When ScTiSbO₆ (#149) is calculated with hybrid DFT (HSE06), the computed VBM–CBM gap is 4.37 eV.